Computed values

We ran HSE06 on r²SCAN geometries on an O atom (bonded to 2 In, 1 Ga and 1 Zn at 1.91 to 2.41 Å) in InGaZnO4 with an amorphous structure (quenched sample no. 3, free of defects) (remark: such values missed their lab check; a learned potential made the glass) and found that its quadrupole coupling C_Q of ¹⁷O is -2.33 MHz.